Relaxed structures from a DFT study of the reaction O-H* + SiH3(NEt2) → O-SiH3* + HNEt2 (first ligand exchange) on α-cristobalite SiO2(101) with 4.9 single silanols per nm²

They can include metastable forms, forms that only their symmetry keeps from distorting, and reference structures, such as a clean host or a free molecule. Many lattices were held, and may come from another functional. Learned potentials proposed many of the starting structures, and made any amorphous part.

A slab (18 H, 64 O and 33 Si atoms), relaxed in r2SCAN+rVV10 with the first 40 atoms held:
115
Lattice="12.8567 0 0 -2.0524 12.6918 0 0 0 25" pbc="T T F"
H 7.08 2.814 6
H 3.353 5.987 6
H -0.375 9.16 6
H 8.755 12.333 6
H 1.73 0.184 6.474
H 10.859 3.357 6.474
H 7.132 6.53 6.474
H 3.405 9.703 6.474
O 5.86 1.102 7.332
O 2.133 4.275 7.332
O 11.262 7.448 7.332
O 7.535 10.621 7.332
Si 6.589 2.542 7.355
Si 2.862 5.715 7.355
Si -0.866 8.888 7.355
Si 8.264 12.061 7.355
Si 2.254 0.295 7.843
O 9.267 0.518 7.774
Si 11.383 3.467 7.843
O 5.539 3.691 7.774
Si 7.656 6.64 7.843
O 1.812 6.864 7.774
Si 3.929 9.813 7.843
O 10.941 10.037 7.774
O 0 2.816 7.898
O 9.129 5.989 7.898
O 5.402 9.162 7.898
O 1.675 12.335 7.898
Si 5.232 0.017 8.345
O 2.383 1.84 8.29
Si 1.505 3.19 8.345
O 11.512 5.013 8.29
Si 10.634 6.363 8.345
O 7.785 8.186 8.29
Si 6.907 9.536 8.345
O 4.058 11.358 8.29
O 7.806 2.577 8.414
O 4.078 5.75 8.414
O 0.351 8.923 8.414
O 9.481 12.096 8.414
Si 10.779 11.239 8.846
Si 9.108 1.72 8.852
O 10.409 2.677 8.865
Si 5.378 4.893 8.855
O 6.681 5.848 8.866
Si 1.647 8.065 8.851
O 2.953 9.019 8.869
O -0.771 12.19 8.867
O 5.26 0.631 9.838
O 1.551 3.841 9.818
O 10.65 7.004 9.825
O 6.931 10.159 9.835
O 8.939 1.136 10.349
O 1.415 7.498 10.345
O 10.556 10.663 10.336
O 5.182 4.323 10.356
O 0.144 2.122 11.201
Si 4.639 0.385 11.302
Si 0.89 3.558 11.256
O 9.222 5.338 11.259
Si 10.007 6.754 11.283
O 5.486 8.505 11.282
Si 6.305 9.904 11.297
O 1.829 11.645 11.321
O 3.603 1.573 11.643
O -0.156 4.734 11.604
O 8.998 7.959 11.645
O 5.291 11.114 11.658
Si 11.094 10.847 11.848
Si 9.454 1.358 11.871
Si 5.683 4.508 11.888
Si 1.937 7.639 11.87
O 3.414 7.012 12.002
O -0.298 10.178 11.99
O 10.926 0.738 12.102
O 7.155 3.882 12.086
O 9.559 2.922 12.243
O -1.597 12.406 12.244
Si 12.477 1.094 12.348
O 5.79 6.066 12.305
O 2.061 9.191 12.327
O 5.82 0.426 12.407
O 2.051 3.582 12.383
Si 8.691 4.281 12.375
O 11.192 6.755 12.382
Si 4.933 7.43 12.368
O 7.465 9.907 12.419
Si 1.221 10.571 12.364
O 8.418 0.576 12.836
Si 3.367 2.725 12.761
O 4.647 3.707 12.841
Si -0.372 5.86 12.752
O 0.919 6.836 12.837
Si 8.811 9.085 12.803
O 10.07 10.1 12.841
Si 5.1 12.27 12.769
O -0.155 1.792 13.806
O 1.357 11.285 13.829
O 8.823 4.921 13.859
O 5.108 8.025 13.87
H 4.932 8.961 14.017
H 0.756 1.771 14.139
O 2.996 2.039 14.193
O -0.715 5.142 14.169
H 9.714 5.085 14.195
O 4.886 11.559 14.207
H -0.431 4.227 14.281
O 8.712 8.441 14.28
H 3.495 1.255 14.448
H 8.03 7.782 14.439
H 1.06 10.781 14.592
H 5.292 0.334 15.529
Si 4.18 11.885 15.654
H 3.444 10.677 16.09
H 5.223 12.222 16.645
